formula  symmetry  method  remark  52 component of the linear electro-optic tensor r [pm/V]  13 component of the linear electro-optic tensor r [pm/V]  62 component of the linear electro-optic tensor r [pm/V]  53 component of the linear electro-optic tensor r [pm/V]  51 component of the linear electro-optic tensor r [pm/V]  63 component of the linear electro-optic tensor r [pm/V]
Sc11Nb3O24  P1  r2SCAN  signs depend on the cell's orientation  -0.25  -0.24  -0.22  0.14  0.11  -0.08